Computed values

| formula | space group | case | method | remark | result |
|---|---|---|---|---|---|
| PdP2 | C2/c | - | optB88-vdW//rev-vdW-DF2 | not checked against measurements; counts from a falsely ferromagnetic state of an element | free energy of formation from the elements (solid Pd + black phosphorus) at 200 °C, harmonic approximation -0.412 eV per atom; free energy of formation from the elements (solid Pd + black phosphorus) at 300 °C, harmonic approximation -0.407 eV per atom; free energy of formation from the elements (solid Pd + black phosphorus) at 400 °C, harmonic approximation -0.403 eV per atom |
| gaseous MoCpBr2 | - | name: dibromo(cyclopentadienyl)molybdenum | r²SCAN-D4//ωB97X-D3(BJ) | not checked against measurements | vertical IE 7.25 eV; AIE 7.05 eV; EA_vert 1.50 eV; adiabatic electron affinity (EA_a) 1.72 eV; anion vertical electron detachment energy (VEDE) 1.86 eV |
| cyclo[C(CH2CH3)(O)CHCCHCH] adsorbed on Rh(211) | - | - | rev-vdW-DF2 | - | Bader net charge Q_ads -0.78 e; adsorption-induced work function shift Δφ for a surface area of 1.07 nm² per adsorbate -0.64 eV; highest harmonic wavenumber of the adsorbate 3033 cm-1 |
| bond scission of adsorbed CH₃Cl that gives CH₃* and Cl* on nickel (111) | - | - | optB88-vdW//rev-vdW-DF2 | not checked against measurements | reaction energy E_rxn, non-interacting separate adsorbates -1.35 eV |
| wurtzite GaN with Ca on 25% of the cation sites and Ta on 12.5% of the cation sites | - | stress-free, one quasi-random Ga30Ca12Ta6N48 cell, single domain | r²SCAN | not checked against measurements; functionals disagree widely | piezoelectric coefficient e33 0.06 C/m2 |
| OH⁻ attack on a SiF₃-OSi(OH)F₂ cluster representing SiO₂ with Si–O bond rupture in aqueous medium | - | 3 further explicit waters, etchant at 1 mol/L, associative path | ωB97M-V/SMD//B3LYP-D4 | this method missed its lab check; the change with temperature is unreliable | largest free energy barrier at 80 °C measured from the reactants or any preceding minimum 63.4 kJ/mol; lg(k/s⁻¹) per bond from Eyring theory at 80 °C and c(etchant) = 1 mol/L 3.5 |
| gaseous SnMeI | - | name: iodo(methyl)tin | ωB97M-V without VV10//ωB97X-D3(BJ) | - | magnitude of the dipole moment 2.65 D |
| monoclinic hafnium oxide | - | V_O, on the O site with 3 Hf neighbours at a mean 2.08 Å, net spin 0 μB at charge +2 and 1 μB at charge +1 | HSE | the host also self-traps holes; such values missed their lab check | luminescence band width at 0 K for capture of a hole by the defect with charge +1 0.51 eV |